First-principles data

Ti2PtPdGa2 (No. 187) (pressure: 12 GPa) was studied in PBEsol, where its lattice parameter a equals 4.305 Å, its c lattice constant equals 5.211 Å, its density equals 10.66 g cm⁻³ and its mean NN distance equals 2.524 Å.
Within r2SCAN, Ca6Cu2AuBi3 (Immm) is found to have a lattice parameter a of 5.326 Å, a cell parameter along the b axis of 7.537 Å, a c lattice constant of 15.99 Å, a density of 6.164 g cm⁻³ and a mean NN distance of 3.248 Å.